DFT results

[r2SCAN] Ba2Ca3Si2N6 (C2/c): energy of formation = -1.27 eV per atom
[r2SCAN+rVV10] 2H-vanadium(IV) selenide (P6_3/mmc): energy of formation = -0.85 eV per atom
[HSE06+D3] CaH2 (calcium dihydride) (P-3m1): energy of formation = -0.46 eV per atom [experimental value: CaH2 (Pnma): formation enthalpy -186.2 kJ/mol, or -0.6433 eV/atom (298 K)]
[r2SCAN+rVV10] CsGe2NiTe6 (P312): energy of formation = -0.24 eV per atom
[r2SCAN+rVV10] AlLiSiTe4 (I-4): energy of formation = -0.50 eV per atom
[r2SCAN] Ni2Pt3 (P-1): energy of formation = -0.09 eV per atom
[r2SCAN] La4Cu3Ge2O6 (P-3m1): energy of formation = -2.29 eV per atom
[r2SCAN+rVV10] Sc2CrMo2O12 (Fmm2): energy of formation = -2.52 eV per atom
[r2SCAN] Ce2O4Sr (I-42d): energy of formation = -3.39 eV per atom
[r2SCAN+rVV10] Bi2CuO4 (bismuth cuprate) (Pbam): energy of formation = -1.09 eV per atom
[r2SCAN] Hf2KS6Sb (P-31m): energy of formation = -1.44 eV per atom
[r2SCAN] Al2VO5 (Cmcm): energy of formation = -3.01 eV per atom
[r2SCAN] O28RuTa3Y12 (P2): energy of formation = -3.55 eV per atom
[r2SCAN] CoNiB (P4/mbm): energy of formation = -0.22 eV per atom
[r2SCAN] Cr2Si3Ti3 (P6_3/mcm): energy of formation = -0.62 eV per atom
[r2SCAN] Ir8Pt3Hg3CdGa3Al6 (Pmm2): energy of formation = -0.67 eV per atom
[r2SCAN+rVV10] AuF8Ga (P-1): energy of formation = -1.75 eV per atom
[r2SCAN+rVV10] CF2O4S (P-42_1m): energy of formation = -1.55 eV per atom
[r2SCAN] Ti2V10W3Ag5 (P4/mmm): energy of formation = -0.02 eV per atom
[r2SCAN] Al2As2Co4Na (P4/mmm): energy of formation = -0.31 eV per atom
[r2SCAN+rVV10] In26MoP26Sn (F-43m): energy of formation = -0.22 eV per atom
[r2SCAN+rVV10] LaSbSe (P4/nmm): energy of formation = -1.78 eV per atom
[r2SCAN] CuLiN4P2 (Pc): energy of formation = -0.61 eV per atom
[r2SCAN+rVV10] CdS2 (Pbca): energy of formation = -0.48 eV per atom
[r2SCAN+D4] Bi2C2Zr3 (R-3m): energy of formation = -0.80 eV per atom
[r2SCAN] beta-sodium vanadium trioxide (Pnma): energy of formation = -2.49 eV per atom [experimental value: NaVO3 (monoclinic, C2/c): formation enthalpy -1145 kJ/mol, or -2.373 eV/atom (298 K)]
[r2SCAN] As30B28GeNiSi3 (Cm): energy of formation = -0.07 eV per atom
[B3LYP] Al16Cu16S16SnTe15 (P1): energy of formation = -0.78 eV per atom
[r2SCAN+rVV10] In15CmTe8Se16 (Cm): energy of formation = -0.63 eV per atom
[r2SCAN] O15Rb4U5 (P4/mmm): energy of formation = -3.19 eV per atom
[r2SCAN+rVV10] BaGe (Cmcm): energy of formation = -0.74 eV per atom
[r2SCAN+rVV10] Mg2AlO2(BO3) (Pbam): energy of formation = -3.09 eV per atom